DFT results

MnRuCo2Pb2 (P-3m1, trigonal)
functional: LDA
calculated VBM–CBM gap: 0.00 eV

Na3AlP2 (C2/c, monoclinic), biaxially strained by -1.5% in the (001) plane
functional: PBEsol
remark: doubtful: it relaxed to a cell whose proportions differ from the given one's by over 8%
average electron effective mass: 0.49 mₑ

MnCo3 (P-6m2, hexagonal)
functional: LDA
remark: doubtful
ΔEf: -0.03 eV atom⁻¹

Hf2WVO8 (Cmmm, orthorhombic)
functional: LDA
ΔEf: -3.14 eV atom⁻¹

α-NaOH (Cmcm), -3% uniaxial strain along [010]
functional: LDA
calculated Eg^dir: 2.717 eV

MgPbSe2 (R-3m, rhombohedral)
functional: PBEsol
V/N: 24.3 Å³ per atom

In2GaAlO6 (R3, rhombohedral), biaxially strained by +1.5% in the (11-20) plane
functional: MACE-MPA-0 (machine-learned potential)
energy difference ΔE with respect to the unstrained lattice: 4.391 meV atom⁻¹
mean in-plane normal stress in the tension-positive convention: 4.111 GPa

CoSi (Fm-3m)
functional: PBE
mean density of states in a window of roughly ±0.2 eV centred on EF: 0.713 states/eV per atom
Fermi-surface average of vF: 4.521 10⁵ m/s

GeSi7C8 (R3m, rhombohedral), uniaxial strain ε = -2% along [0001]
functional: PBE
mean transverse normal strain: 0.198 %

SrCdF4 (R-3m, rhombohedral)
functional: MACE-MPA-0 (machine-learned potential)
V/N: 15.3 Å³ per atom

MgZnPI, two-dimensional (2D) nanosheet, uniaxial strain of +3% in the sheet plane, transverse to the shortest primitive vector
functional: TPSS
remark: doubtful
IP: 3.01 eV

V4GeSn3 (P2/m, monoclinic)
functional: r2SCAN
remark: doubtful
V/N: 19.9 Å³ per atom